{"formula": "Mg4CuGa", "sg": "I422", "case": "+3% isotropic strain within the (100) plane", "xc": "DFT-PBEsol", "volume [Å³/atom]": 19.1}
{"formula": "MgSe2", "sg": "C2/m", "xc": "DFT-PBEsol", "energy of formation [eV/atom]": -0.73}
{"formula": "Rb3AuI2", "sg": "Immm", "xc": "DFT-PBEsol", "mean electron mass [m_e]": 0.70}
{"formula": "CaCuRuGe2", "sg": "I-4m2", "xc": "DFT (LDA)", "energy of formation [eV/atom]": -0.42}
{"formula": "CsRb3H4Se4", "sg": "P1", "case": "uniaxial strain ∥ [100]: -1%", "xc": "DFT-HSE06", "calculated band gap [eV]": 3.64}
{"formula": "Hf2GeS4Se2", "sg": "Cm", "case": "at the lattice parameters of Hf2ZrS4Se2", "xc": "HSE06+D3(BJ)", "lowest optical phonon at the zone centre (negative if imaginary) [cm⁻¹]": 55.87}
{"formula": "LaW2Al4", "sg": "I4/mmm", "xc": "DFT-PBEsol", "lowest optical phonon at the zone centre (negative if imaginary) [cm⁻¹]": 102.0, "resistivity from phonons at 300 K (in the basal plane) [μΩ cm]": 26.57, "resistivity from phonons at 300 K (along c) [μΩ cm]": 39.03, "electron-phonon coupling constant λ": 0.400, "electrons' mean free path at 300 K [nm]": 5.629}
{"formula": "Sr3Sc2O5S", "sg": "P4/mmm", "xc": "DFT-PBEsol", "lowest optical phonon at the zone centre (negative if imaginary) [cm⁻¹]": 17.06, "mean electronic relative permittivity": 4.654, "long-wavelength refractive index (mean over directions)": 2.157, "birefringence (extraordinary less ordinary index)": -0.012}
{"formula": "MgNbVO2F8", "sg": "Cm", "xc": "rVV10", "energy of formation [eV/atom]": -3.11}
{"formula": "Au5Ag", "sg": "P-62m", "case": "+2.25% shear strain between [0001] and [11-20]", "xc": "SCAN+rVV10", "density of states within about 0.2 eV of the Fermi level [states/eV per atom]": 0.278, "energy relative to the unstrained cell [meV/atom]": 0.611, "shear stress [GPa]": 0.482}
{"formula": "SrB2ZrS3O3", "sg": "P1", "xc": "DFT-r2SCAN", "remark": "without LO-TO splitting", "top optical phonon [cm-1]": 1237}
{"formula": "Sn2SiGe5", "sg": "Cm", "case": "+1% isotropic strain within the (001) plane", "xc": "DFT-r2SCAN", "energy relative to the unstrained cell [meV/atom]": 2.065, "mean in-plane stress, positive in tension [GPa]": 1.276}